At the optPBE-vdW level, an YTe$_2$(100) slab (P4/nmm) (11.0 Å thick) shows a workfunction of 5.49 eV. According to optB86b-vdW, the (001) surface of Ta6RhPt5 (Immm) (17.8 Å film) has a workfunction of 4.67 eV. At the r2SCAN+rVV10+SOC level, a Heusler TiPd$_2$In(110) slab (6.7 Å thick) shows a workfunction of 4.39 eV. At the PBEsol level, the (100) surface of ZrPd2Cu (I4/mmm) (7.9 Å film) shows a workfunction of 4.27 eV.